[DFT (r2SCAN)] SrLaMg2Co [P4/mmm, No. 123]: average Bader volume per Sr atom = 25.6 Å^3, average Bader volume per La atom = 29.8 Å^3, average Bader volume per Mg atom = 19.4 Å^3, average Bader volume per Co atom = 47.4 Å^3
[DFT (r2SCAN)] HfZrAg4 [P4/mmm, No. 123]: unscreened Drude plasma energy = 3.08 eV, unscreened plasma energy (minimum over polarisation directions) = 2.53 eV, energy of the lowest-lying plasmon = 11.09 eV, percentage of solar radiation absorbed by an opaque slab = 46 %, daylight transmittance of a 10 nm film = 23 %, hyperbolic bandwidth = 0.00 eV
[DFT (r2SCAN)] Zn4Ga [C2/m, No. 12]: shortest Zn–Zn distance = 2.50 Å, first-neighbor distance r(Zn–Ga) = 2.51 Å
[DFT (r2SCAN)] MgZn2In [Amm2, No. 38]: interband ε_2 at 3 eV = 8.7, interband ε_2 at 5 eV = 1.4
[DFT (r2SCAN)] Ti2Fe2CoRhAl2 [P-4m2, No. 115]: EFG tensor eigenvalue V_zz for Ti = 0.61 ×10²¹ V/m², EFG asymmetry parameter η at the Ti site = 0.93, magnitude of the Ti quadrupole coupling constant = 3.63 MHz, highest zero-field quadrupole resonance frequency of the Ti nuclei = 0.705 MHz, EFG tensor eigenvalue V_zz for Co = -0.58 ×10²¹ V/m², EFG asymmetry parameter η at the Co site = 0.00
[r2SCAN+rVV10] Sr2CeInS5 [Cmc21]: ΔE_f = -1.98 eV/atom
[DFT (r2SCAN)] YZrGa3 [Cmcm, No. 63]: absorptive part ε_2 of the interband dielectric function averaged from 800 to 2500 nm = 26
[DFT (r2SCAN)] TaW3Mo8 [Immm, No. 71]: interband ε_2 at 3 eV = 25, interband ε_2 at 5 eV = 24
[r2SCAN+rVV10] CH5MnO4P [Pnma, No. 62]: electron effective mass along the b axis = 0.51 m_0, m_e* along c = 0.52 m_0, a-axis electron effective mass = 0.58 m_0
[DFT (r2SCAN)] TiPd4Au [Cmme, No. 67]: interband ε_2 at 3 eV = 19, interband ε_2 at 5 eV = 5.0
[r2SCAN+rVV10] RhV2Te6 [C2/m]: plasma frequency ω_p = 1.88 eV, r.m.s. Fermi speed = 3.96 ×10⁵ m/s, ρ·λ = 60.0 ×10⁻¹⁶ Ω m², minimum plasma energy ħω_p = 0.89 eV, max. plasma freq. = 2.66 eV, electrical resistivity times electron mean free path (ρ·λ) for transport along the best axis = 33.0 ×10⁻¹⁶ Ω m²
[DFT (r2SCAN)] Yb2O2(CO3) [Cmcm, No. 63]: average volume per atom = 11.6 Å^3/atom
[r2SCAN+rVV10] Nb3SBr6Cl [P3m1, No. 156]: Cl 3p PDOS per atom integrated over occupied states = 5.4, Cl 3p-band center vs. VBM (occupied states) = -4.03 eV
[DFT (r2SCAN)] V5B2Sb [I4/mcm, No. 140]: DOS at the Fermi level (SOC included) = 0.41 per eV per atom
[DFT (r2SCAN)] Ca2Ta2O7 [Cmcm, No. 63]: ΔE_f = -3.29 eV/atom
[DFT (r2SCAN)] Tl2U2O7 [C2/m, No. 12]: a-axis electron effective mass = 2.4 m_0, electron effective mass along the b axis = 2.9 m_0
[DFT (r2SCAN)] BaZn2Ga [R-3m, No. 166]: plasma frequency ω_p = 4.92 eV, r.m.s. Fermi speed = 5.74 ×10⁵ m/s, ρ·λ = 13.2 ×10⁻¹⁶ Ω m², minimum plasma energy ħω_p = 3.34 eV, max. plasma freq. = 5.54 eV, electrical resistivity times electron mean free path (ρ·λ) for transport along the best axis = 11.0 ×10⁻¹⁶ Ω m²
[hybrid DFT (HSE06)] LiPuS2 [R-3m, No. 166]: calculated lowest direct bandgap = 2.08 eV
[r2SCAN+rVV10] C3H15Mo3N3S4 [P-1]: VB1–VB2 splitting = 0.00 eV
[DFT (r2SCAN)] AgBiOSe [Pca21, No. 29]: VB1–VB2 splitting = 0.21 eV
[DFT (r2SCAN)] WMo [Cmme, No. 67]: W 5d PDOS per atom integrated over occupied states = 4.9, W 5d-band center vs. E_F (occupied states) = -3.23 eV, Mo 4d PDOS per atom integrated over occupied states = 5.1, Mo 4d-band center vs. E_F (occupied states) = -3.02 eV
[DFT (r2SCAN)] Ti4VPd3 [P4/mmm, No. 123]: elastic constant C11 = 190 GPa, elastic constant C12 = 101 GPa, elastic constant C13 = 158 GPa, elastic constant C33 = 172 GPa, elastic constant C44 = 73.8 GPa, elastic constant C66 = 47.4 GPa
[DFT (r2SCAN)] Ge2ON2 [Cc]: hole mass along the b-axis = 1.8 m_0, hole eff. mass (15° from bc-plane normal) = 1.9 m_0, m_h* (15° from c) = 2.5 m_0
[DFT (r2SCAN)] Zr2ON2 [P1, No. 1]: electron m* at 10° relative to [110] = 0.62 m_0, electron m* at 13° relative to [1−1−1] = 0.70 m_0, m_e* at 22° from the ab-plane normal = 0.80 m_0